Calculated properties

Crystal  Symmetry  Case  Method  Remark  Result
gaseous MoCp(allyl)  -  name: (allyl)(cyclopentadienyl)molybdenum  G0W0@ωB97X-D3(BJ)//ωB97X-D3(BJ)  not checked against measurements; a ground state's spin is unsure  EB of occupied level 1 (numbered from the HOMO, degenerate levels grouped) 6.5 eV; EB of occupied level 2 (numbered from the HOMO, degenerate levels grouped) 7.2 eV; EB of occupied level 3 (numbered from the HOMO, degenerate levels grouped) 7.4 eV; EB of occupied level 4 (numbered from the HOMO, degenerate levels grouped) 8.2 eV; EB of occupied level 5 (numbered from the HOMO, degenerate levels grouped) 8.6 eV; EB of occupied level 6 (numbered from the HOMO, degenerate levels grouped) 9.4 eV
gaseous Fe(OAc)3  -  name: tris(acetato)iron  binary-encounter-Bethe (BEB) theory on G0W0 levels//ωB97X-D3(BJ)  not checked against measurements  electron collisional ionisation rate coefficient in a Maxwellian plasma with kT_e = 2 eV 3e-16 m³/s; electron collisional ionisation rate coefficient in a Maxwellian plasma with kT_e = 3 eV 3.1e-15 m³/s; electron collisional ionisation rate coefficient in a Maxwellian plasma with kT_e = 5 eV 2.5e-14 m³/s; electron collisional ionisation rate coefficient in a Maxwellian plasma with kT_e = 10 eV 1.5e-13 m³/s
gaseous Mo(CO)(NO)  -  name: carbonyl(nitrosyl)molybdenum  binary-encounter-Bethe (BEB) theory on G0W0 levels//ωB97X-D3(BJ)  not checked against measurements; a ground state's spin is unsure  electron collisional ionisation rate coefficient in a Maxwellian plasma with kT_e = 2 eV 1.3e-15 m³/s; electron collisional ionisation rate coefficient in a Maxwellian plasma with kT_e = 3 eV 6.5e-15 m³/s; electron collisional ionisation rate coefficient in a Maxwellian plasma with kT_e = 5 eV 2.9e-14 m³/s; electron collisional ionisation rate coefficient in a Maxwellian plasma with kT_e = 10 eV 1.1e-13 m³/s
a-In₂O₃  -  In atom (with a share of the trapped electrons; neighbours O at 2.16, 2.16, 2.26, 2.37 and 2.58 Å; nearest metal In at 2.86 Å; 3.84 Å from the defect) at interstitial H (charge -1; as a hydroxyl; nearest metals In at 2.4 Å, In at 2.5 Å, In at 2.7 Å, In at 2.9 Å and In at 2.9 Å)  r2SCAN  not checked against measurements; a learned potential made the glass; it may ionize in a larger cell; metals trap two of the electrons, and in HSE06 such forms are almost never as stable as charge +1; includes a lasting rearrangement of the glass; without the cell's charged background, about 0.2 eV higher per unit of positive charge; with the core hole its sign may differ  initial-state In 1s core-level binding energy shift relative to the In average in the defect-free film 0.49 eV; initial-state ΔBE(In 1s) vs. the same atom without the defect 0.21 eV
clean Ge(100)-p(2×2) with buckled dimers  -  N atom (in C2H6N; bonded to 2 C, and to Ge of the surface) of the adsorbed product of the step SiH(NMe2)3 → SiH(NMe2)2* + NMe2*, at a coverage of 0.78/nm²  r2SCAN+rVV10  the product may have lower forms  minimum bond distance r_min(N–C) 1.44 angstrom; largest bonded N–C distance 1.45 angstrom; adsorbate–surface N–Ge bond length 1.87 angstrom; height h above the top non-H atom of the adsorbate-free slab 1.3 angstrom
diamond cubic Si  Fd3̄m  pair made of substitutional Zn and an interstitial F atom, lowest formation energy configuration for each q  HSE06  -  formation energy change ΔE_form of the defect in charge state 0 for a -1.5% hydrostatic change in cell volume 144 meV; formation energy change ΔE_form of the defect in charge state 0 for a +1.5% hydrostatic change in cell volume -144 meV; formation energy relative to the unstrained crystal at -2% biaxial strain in the (001) plane, most stable orientation, defect charge 0 206 meV; formation energy relative to the unstrained crystal at +2% biaxial strain in the (001) plane, most stable orientation, defect charge 0 -280 meV; ΔE_form (-1% strain, uniaxial stress ∥ [110], q = 0, most stable orientation) -4 meV; ΔE_form (+1% strain, uniaxial stress ∥ [110], q = 0, most stable orientation) -113 meV
wurtzite ZnO  -  pair made of a Cu dopant on a Zn site and a N dopant on an O site, lowest formation energy configuration for each q  HSE06  not checked against measurements  transition level ε(0/+2) measured from the VBM 0.83 eV; d(ET − EV)/dp, +2/0 level -57 meV/GPa; linear pressure coefficient of E_CBM − ε(+2/0) 73 meV/GPa
near-interface O vacancy in a-SiO₂/β-Ga₂O₃(2̄01)  -  distance to interface 2 = 3.1 Å, in a-SiO₂, Si coordination number 2  TASK  one site in one model; shallow levels aren't counted; includes a wider rearrangement of the stack; its rebonding leaves an atom further out short of a bond  stable charge state at EF = VBM of β-Ga₂O₃ 2 e; ground-state charge q at the n-type limit (EF = CBM) of β-Ga₂O₃ 0.00 e